## amorphous Ga-Zn oxide (Ga:Zn = 1:5), Zn atom (bonded to 5 O; to 4 O without the defect; 3.57 Å from the defect) at an O vacancy (charge +2; the missing O was bonded to 1 Ga and 2 Zn; nearest metals Ga at 1.8 Å, Zn at 2.1 Å, Zn at 2.5 Å, Zn at 3.2 Å and Zn at 3.6 Å)
LAK on r2SCAN geometries results
remark: such values missed their lab check; a learned potential made the glass
quadrupole coupling C_Q of ⁶⁷Zn: -24.0 MHz